First-principles data

[r²SCAN] Al7C3N3 (space group #186): crystallographic density D_x = 3.08 g/cm3, ΔE vs. competing phases = 110 meV per atom, cohesive energy per atom = 5.56 eV atom⁻¹, DOS at the Fermi level = 0.10 per eV per atom [expt.: density 3.046 g/cm³]
[r²SCAN+rVV10] CaAu6Bi2 (space group P3m1): crystallographic density D_x = 14.39 g/cm3, cohesive energy per atom = 3.62 eV atom⁻¹, DOS at the Fermi level = 0.29 per eV per atom
[r²SCAN] Mn7GaN2 (space group #123): crystallographic density D_x = 6.43 g/cm3, ΔE vs. competing phases = 3 meV per atom, cohesive energy per atom = 3.86 eV atom⁻¹, DOS at the Fermi level = 0.45 per eV per atom
[r²SCAN] YB2C2 (space group #127): crystallographic density D_x = 4.39 g/cm3, ΔE vs. competing phases = -48 meV per atom, cohesive energy per atom = 6.88 eV atom⁻¹, DOS at the Fermi level = 0.18 per eV per atom
[r²SCAN] Ba2ThTiO6 (space group #123): crystallographic density D_x = 6.86 g/cm3, ΔE vs. competing phases = 150 meV per atom, cohesive energy per atom = 6.58 eV atom⁻¹
[r²SCAN] InGa2N3 (space group Cmc21): crystallographic density D_x = 6.50 g/cm3, ΔE vs. competing phases = 12 meV per atom, cohesive energy per atom = 4.20 eV atom⁻¹
[r²SCAN] YVO4 (space group #141): crystallographic density D_x = 4.24 g/cm3, ΔE vs. competing phases = -200 meV per atom, cohesive energy per atom = 6.65 eV atom⁻¹ [expt.: density 4.23 g/cm³ (single crystal, 300 K)]
[r²SCAN] CdSb4O9 (space group #13): crystallographic density D_x = 6.46 g/cm3, ΔE vs. competing phases = 101 meV per atom, cohesive energy per atom = 4.03 eV atom⁻¹
[r²SCAN] LiMn2Al8 (space group #8): crystallographic density D_x = 3.39 g/cm3, ΔE vs. competing phases = 40 meV per atom, cohesive energy per atom = 3.51 eV atom⁻¹, DOS at the Fermi level = 0.44 per eV per atom
[r²SCAN+rVV10] 1T-HfTe2 (space group P-3m1): crystallographic density D_x = 7.78 g/cm3, ΔE vs. competing phases = -125 meV per atom, cohesive energy per atom = 4.88 eV atom⁻¹, DOS at the Fermi level = 0.123 per eV per atom
[r²SCAN] NaPd2AuSi2 (space group #74): crystallographic density D_x = 7.92 g/cm3, ΔE vs. competing phases = 28 meV per atom, cohesive energy per atom = 4.15 eV atom⁻¹, DOS at the Fermi level = 0.227 per eV per atom
[r²SCAN] Mg2TiIn4 (space group #139): crystallographic density D_x = 5.80 g/cm3, ΔE vs. competing phases = 22 meV per atom, cohesive energy per atom = 2.70 eV atom⁻¹, DOS at the Fermi level = 0.28 per eV per atom
[r²SCAN] KYBeF6 (space group #11): crystallographic density D_x = 3.54 g/cm3, ΔE vs. competing phases = -19 meV per atom, cohesive energy per atom = 5.45 eV atom⁻¹
[r²SCAN] ordered In0.25Al0.75N (space group #8): crystallographic density D_x = 4.51 g/cm3, ΔE vs. competing phases = 86 meV per atom, cohesive energy per atom = 5.21 eV atom⁻¹
[r²SCAN] TcCuAl2 (space group #123): crystallographic density D_x = 6.74 g/cm3, ΔE vs. competing phases = -12 meV per atom, cohesive energy per atom = 4.76 eV atom⁻¹, DOS at the Fermi level = 0.30 per eV per atom
[r²SCAN+D4] TaSe (space group #166): crystallographic density D_x = 10.13 g/cm3, ΔE vs. competing phases = 61 meV per atom, DOS at the Fermi level = 0.34 per eV per atom
[r²SCAN] LiYTe2 (space group #166): crystallographic density D_x = 5.03 g/cm3, ΔE vs. competing phases = -28 meV per atom, cohesive energy per atom = 4.10 eV atom⁻¹
[r²SCAN+U] BiNiO(AsO4) (space group P-1): crystallographic density D_x = 6.71 g/cm3, ΔE vs. competing phases = -12 meV per atom
[r²SCAN+rVV10] MgZr6O12 (space group #148): crystallographic density D_x = 5.72 g/cm3, ΔE vs. competing phases = 67 meV per atom, cohesive energy per atom = 7.35 eV atom⁻¹, DOS at the Fermi level = 0.20 per eV per atom
[r²SCAN+rVV10] Tl3GeTe3 (space group P-1): crystallographic density D_x = 7.51 g/cm3, ΔE vs. competing phases = -14 meV per atom, cohesive energy per atom = 2.95 eV atom⁻¹ [expt.: density 7.68 g/cm³ (triclinic, X-ray density)]
[r²SCAN] SrCu2S2 (space group #141): crystallographic density D_x = 4.19 g/cm3, ΔE vs. competing phases = 42 meV per atom, cohesive energy per atom = 4.18 eV atom⁻¹
[r²SCAN+U] TiNbO4 (space group #109): crystallographic density D_x = 4.97 g/cm3, ΔE vs. competing phases = -11 meV per atom
[r²SCAN] Ti5NbC3 (space group #12): crystallographic density D_x = 5.05 g/cm3, ΔE vs. competing phases = 49 meV per atom, cohesive energy per atom = 6.56 eV atom⁻¹, DOS at the Fermi level = 0.47 per eV per atom
[r²SCAN] Zn (space group Fm-3m), no spin: crystallographic density D_x = 7.57 g/cm3, cohesive energy per atom = 1.43 eV atom⁻¹, DOS at the Fermi level = 0.29 per eV per atom [expt.: Zn (hcp, P63/mmc): density 7.1 g/cm³ (298 K), cohesive energy 130.5 kJ/mol, or 1.353 eV per atom (atomization enthalpy at 298 K)]
[r²SCAN] HgThV2O8 (space group #119): crystallographic density D_x = 6.44 g/cm3, ΔE vs. competing phases = -15 meV per atom, cohesive energy per atom = 5.82 eV atom⁻¹
[r²SCAN] pyrite-type ZnSe2 (space group Pa-3): crystallographic density D_x = 5.91 g/cm3, ΔE vs. competing phases = 136 meV per atom, cohesive energy per atom = 2.61 eV atom⁻¹
[r²SCAN] Y5Ir2O12 (space group C2/m): crystallographic density D_x = 6.74 g/cm3, ΔE vs. competing phases = 9 meV per atom, cohesive energy per atom = 6.50 eV atom⁻¹
[r²SCAN+rVV10] Sc4AsTe3 (space group #164): crystallographic density D_x = 5.55 g/cm3, ΔE vs. competing phases = 10 meV per atom, cohesive energy per atom = 4.86 eV atom⁻¹, DOS at the Fermi level = 0.49 per eV per atom
[r²SCAN+rVV10] CsYTe4 (space group #125): crystallographic density D_x = 5.48 g/cm3, ΔE vs. competing phases = -11 meV per atom, cohesive energy per atom = 3.64 eV atom⁻¹
[r²SCAN] GaNb3O9 (space group #51): crystallographic density D_x = 5.19 g/cm3, ΔE vs. competing phases = 100 meV per atom, cohesive energy per atom = 6.31 eV atom⁻¹
[HSE] Nd2Ga2Se (space group #166): crystallographic density D_x = 6.96 g/cm3, ΔE vs. competing phases = -61 meV per atom
[r²SCAN] NaPtGaO4 (space group #74): crystallographic density D_x = 7.50 g/cm3, ΔE vs. competing phases = 148 meV per atom, cohesive energy per atom = 4.33 eV atom⁻¹